Computed values

Formula	Symmetry	Case	Method	Remark	Result
HZO (HfZrO₄)	Pc, no. 7	Si incorporated on the Hf sublattice, polar orthorhombic phase, alternating Hf/Zr (001) layers, charge state 0	DFT (r2SCAN)	-	Bader charge of O (one atom 3.4 Å from the defect's centre) -1.32 e; Bader charge of Hf (one atom 3.4 Å from the defect's centre) 2.63 e; Bader charge of Zr (mean over 2 atoms 3.5 Å from the defect's centre) 2.67 e; Bader charge of Zr (mean over 2 atoms 3.9 Å from the defect's centre) 2.68 e
extra Sb atom in porous organosilicate glass (SiCOH) with two methyl groups to three Si	-	charge: 0, configurational average over supercells	DD-PBE0 on r2SCAN geometries	not checked against measurements; the glass is a bond-switching model; charge or spin leaves the guest in some cells; a saddle is unconfirmed	barrier to migrate 10 Å from its lowest site 2.33 eV
aqueous reaction HOOCCOOH + Zn(OH)(OSn(OH)3)(H2O)2 → Sn(OH)3(OC(O)(C(O)(OH))) + Zn(OH)2(H2O)2	-	purely implicit solvation in pure water, undissociated molecules at 1 M	ωB97M-V/C-PCM//B3LYP-D4	checked against only a few measurements	Gibbs energy of reaction at 25 °C 6.6 kJ/mol
N₂_i molecule in a-In-Ga-Zn-O at an In:Ga:Zn atomic ratio of 10:1:1	-	at a site beside a void where it rests at charge 0 as an N2 molecule, with N bonded to Zn at 2.47 Å, and N bonded to In at 2.63 Å, Fermi level at the conduction band minimum, against N2 gas	DFT (r2SCAN)	a learned potential made the glass; not checked against measurements; without dispersion; one site in one model	formation energy (charge 0) 0.82 eV
a-In–Ga–Zn–O with cation ratio In:Ga:Zn = 1:4:1	-	In atom (with a share of the trapped electrons; neighbours O at 2.13, 2.25, 2.43 and 2.45 Å; nearest metal Zn at 2.62 Å; 3.02 Å from the defect) at interstitial H (charge -1; as a hydroxyl; nearest metals Ga at 2.4 Å, Zn at 2.5 Å, Zn at 2.5 Å, Ga at 2.8 Å and In at 3.0 Å)	HSE06 on r2SCAN geometries	such values missed their lab check, which had only other elements; a learned potential made the glass; it may ionize in a larger cell; metals trap two of the electrons, and in HSE06 such forms are almost never as stable as charge +1	quadrupole coupling C_Q of ¹¹⁵In -382 MHz; field-gradient asymmetry η 0.31
AlMe2(OiPr) adsorbed on Si(100)-(2×1), with one F on each dimer atom	-	coverage 0.85 per nm², reacted: AlC5H13OF (with F from the surface, on Si)	r2SCAN+rVV10	not checked against measurements; counts from the monomer, though the vapour can be largely dimers; other products may be lower	reactive adsorption energy from the gas (negative if exothermic) -2.03 eV
adsorbate-free Ta(110) surface	-	ordered monolayer of the thiol C10H5F17S (R-SH → RS* + ½ H2, R = 1H,1H,2H,2H-perfluorodecyl), packing density 3.72 molecules/nm², 2 per supercell	BEEF-vdW on rev-vdW-DF2 geometries	not checked against measurements	reaction energy per molecule (from the uncoated surface and the gas, negative if favourable) -3.36 eV; work function of the uncoated surface 5.01 eV
α-cristobalite SiO2(101) with 4.9 single silanols per nm²	-	etch step (*O)3HfF + H2O(g) → (*O)2HfF(OH)···*OH (H2O adding across the Hf-O back bond; Hf in place of the reacting Si atom), 1.63 nm² cell	r2SCAN+rVV10	-	zero-point correction to the activation barrier (from the adsorbed state) -0.13 eV; zero-point correction to the transition-state energy (relative to the separated reactants) -0.02 eV; zero-point correction to the adsorption energy before reaction 0.11 eV; zero-point correction to the reaction energy (from the separated reactants to the product) 0.08 eV
CuAu-I AlGaAs₂	-	Ru incorporated on the Al sublattice, atomically ordered alloy	hybrid DFT (HSE06)	-	highest stable charge 1 e
EI fragmentation BF₂(OH) + e⁻ → [OH]⁺ + BF₂ + 2e⁻ (gas phase)	-	-	r2SCAN-D4//ωB97X-D3(BJ)	not checked against measurements	thermochemical threshold energy at 0 K 19.18 eV
OSiO adspecies on the Si termination of NiSi₂(111)	-	-	optB88-vdW//rev-vdW-DF2	the same calculation in rev-vdW-DF2 missed its lab check	formation energy (against H2O(g), SiH4(g) and H2(g)) -2.84 eV
the gas-phase addition MoO2I2 + Si2H6 → Mo(SiH3O)2I2	-	-	ωB97X-D3(BJ)	-	Si-Si distance (broken bond, in the product) 5.50 Å; Si-Si Mayer bond order (broken bond, in the product) 0.00; Si-O distance (new bond in the product) 1.67 Å; Si-O Mayer bond order (new bond in the product) 0.99; Hirshfeld charge on the Mo in the product 0.67 e; Hirshfeld charge on the Si at the reaction site in the product 0.38 e
gas-phase dissociative ionization e⁻ + AsH2(tBu) → AsH(tBu)⁺ (rearranged) + H + 2 e⁻	-	-	PBE0-D3(BJ)//ωB97X-D3(BJ)	not checked against measurements	thermochemical threshold energy at 0 K 10.63 eV
gas-phase ion-pair formation e⁻ + OiPr → MeCHO⁺ + CH3⁻ + e⁻	-	parent molecule: isopropoxyl radical	B2GP-PLYP-D3(BJ)//ωB97X-D3(BJ)	not checked against measurements	thermochemical threshold energy at 0 K 10.38 eV
gallium(III) arsenide (GaAs)	F-43m, no. 216	As on Ga's site at the coherent twin boundary on (111), ortho-twin, in the 0 charge state	r2SCAN (VASP)	-	relaxation volume (far from the fault) 11.2 Å³
amorphous HfO₂ with 6.7 OH per 100 Å² of surface	-	tetrakis(tert-butoxo)hafnium adsorbed on a full inhibitor layer of (dimethylamino)trimethylsilane (bound by SiMe3(NMe2) + H* → SiC3H9* + C2H7N; 2.5 per nm²), less one molecule per cell,, simulation cell cross-section 1.19 nm²	optB88-vdW//r2SCAN+rVV10	not checked against measurements; crowded by its periodic images; one patch of a glass that a learned potential made	molecular adsorption energy (negative if bound) -1.69 eV
copper (Cu)	Fm-3m, no. 225	tensile axis ∥ [210], all other σij = 0	DFT (r2SCAN)	-	transverse strain (perpendicular to the load and to [001], at 10% tensile strain) 3.0 %
monoclinic gallia	-	Fe incorporated on the Ga sublattice, Ga site, CN = 6 (O), d_avg = 2.00 Å, M = 4 μB (q = +1), 5 μB (q = 0)	DD-r2SCAN	the spin is unsure; such values missed their lab check	vertical emission energy if radiative (electron capture at charge +1) 3.48 eV
amorphous In-Ga-Zn oxide (In:Ga:Zn = 5:1:6)	-	O atom (bonded to 3 In and 1 Zn; to 2 In and 2 Zn without the defect; 2.50 Å from the defect) at an O vacancy (charge +2; the missing O was bonded to 2 In and 2 Zn; nearest metals Zn at 1.9 Å, In at 2.2 Å, In at 2.3 Å, Zn at 2.6 Å and Ga at 3.2 Å)	DFT (r2SCAN)	not checked against measurements; a learned potential made the glass; without the cell's charged background, about 0.2 eV higher per unit of positive charge; with the core hole its sign may differ	initial-state O 1s binding-energy shift (relative to its element's mean in the defect-free film) 0.11 eV; initial-state O 1s binding-energy shift (relative to the same atom without the defect) 0.25 eV
BF₂(ads) → BF(ads) + F(ads) on the Rh(211) surface	-	-	r2SCAN+rVV10//rev-vdW-DF2	not checked against measurements; the slab's lower magnetic state isn't used	reaction energy (each species adsorbed separately) -0.18 eV
O(2×2)/Ru(0001) surface with hcp-site O at 1/4 ML coverage	-	surface Ru atom (bonded to O and 9 Ru, and to O of the adsorbate; 1.1 Å below the adsorbate-free surface's top heavy atom; one of 2 alike) beside intact adsorbed butanal, θ = 0.99 nm⁻²	PBEsol ΔSCF on r2SCAN+rVV10 geometries	its lab check passed, but had no case like this	core-level Ru 3d5/2 binding energy (from the Fermi level, calibrated to one measured line) 280.23 eV; core-level Ru 3d5/2 binding-energy shift (relative to the substrate's own line) 0.24 eV
amorphous InGaZnO4	-	O atom (bonded to 2 In and 1 Zn; 2.80 Å from the defect) at interstitial H (charge -1; as H on metal; nearest metals Zn at 1.6 Å, Zn at 1.8 Å, Ga at 2.6 Å, Zn at 2.7 Å and In at 3.2 Å)	HSE06 on r2SCAN geometries	such values missed their lab check; a learned potential made the glass; usually not the lowest form at this charge	quadrupole coupling C_Q of ¹⁷O 4.21 MHz
Si-terminated hexagonal MoSi₂(10-11) with one Mo atom 1.7 Å below the surface replaced by Zn	-	zinc relaxes away from the ideal site	rev-vdW-DF2	this method missed its lab check on pure metals	substitution energy (Zn taken from solid Zn, Mo returned to solid Mo) 1.82 eV; segregation energy (from the like site 4.6 Å deep, negative if this site is favored) -1.51 eV
3R-molybdenum(IV) sulfide	R3m, no. 160	Ru incorporated on the Mo sublattice	r2SCAN+rVV10 with HSE06 band edges	less sure for a partly filled d or f shell; a lower state may be missing	transition level above valence band (0/-1) 1.22 eV; transition level below conduction band (0/-1) 0.21 eV